Simulation summary

LAK on r2SCAN geometries gives rutile-phase GeO<sub>2</sub> (space group P42/mnm) with 2.08% of the Ge atoms replaced by Mo (7.5×10²⁰ cm⁻³) (periodically doped with neutral impurities, r2SCAN cell parameters from before doping, excluding SOC) (remark: not checked against measurements; other states lie between the host-like edges) a calculated bandgap shift upon doping, measured between the host-like band edges of 0.107 eV.
TASK on r2SCAN geometries gives Al-doped InP (F-43m, 6.1×10²⁰ cm⁻³, 3.12% of In sites substituted) (neutral dopants in a periodic supercell, lattice constants fixed at the undoped r2SCAN+rVV10 values, without SOC) (remark: the same calculation in HSE06 missed its lab check) a calculated bandgap shift upon doping, measured between the host-like band edges of 0.039 eV.
LAK on r2SCAN geometries gives germanium-doped c-SrTiO<sub>3</sub> (Pm-3m) (Ge on 12.5% of Ti sites, 2.1×10²¹ Ge atoms per cm³) (periodically doped with neutral impurities, r2SCAN cell parameters from before doping, excluding SOC) (remark: the same calculation in HSE06 missed its lab check) a calculated bandgap shift upon doping, measured between the host-like band edges of 0.029 eV.
DFT (r2SCAN) predicts that GaN:Sb (P6_3mc, N_Sb = 6.1×10²⁰ cm⁻³, substitutional on 1.39% of the N sublattice) (periodically doped with neutral impurities, r2SCAN cell parameters from before doping, excluding SOC) (remark: the same calculation in HSE06 missed its lab check; other states lie between the host-like edges) has a calculated bandgap shift upon doping, measured between the host-like band edges of 0.132 eV.
LAK on r2SCAN geometries gives rutile GeO<sub>2</sub> (P42/mnm) with a 6.25% Ti fraction on the Ge sublattice (2.2×10²¹ cm⁻³) (periodically doped with neutral impurities, r2SCAN cell parameters from before doping, excluding SOC) (remark: the same calculation in HSE06 missed its lab check; other states lie between the host-like edges) a calculated bandgap shift upon doping, measured between the host-like band edges of 0.291 eV.
TASK on r2SCAN geometries predicts that Tl-doped InP (F-43m, 6.1×10²⁰ cm⁻³, 3.12% of In sites substituted) (neutral dopants in a periodic supercell, lattice constants fixed at the undoped r2SCAN+rVV10 values, without SOC) (remark: the same calculation in HSE06 missed its lab check) has a calculated bandgap shift upon doping, measured between the host-like band edges of -0.110 eV.
LAK on r2SCAN geometries predicts that a 3C-SiC crystal (F-43m) with 1.5×10²¹ lead atoms per cubic centimeter incorporated on 3.12% of its silicon sites (periodically doped with neutral impurities, r2SCAN cell parameters from before doping, excluding SOC) (remark: the same calculation in HSE06 missed its lab check) has a calculated bandgap shift upon doping, measured between the host-like band edges of -0.023 eV.
TASK on r2SCAN geometries predicts that rutile GeO<sub>2</sub> (P42/mnm) with a 6.25% Sb fraction on the Ge sublattice (2.2×10²¹ cm⁻³) (periodically doped with neutral impurities, r2SCAN cell parameters from before doping, excluding SOC) (remark: the same calculation in HSE06 missed its lab check) has a calculated bandgap shift upon doping, measured between the host-like band edges of -0.119 eV.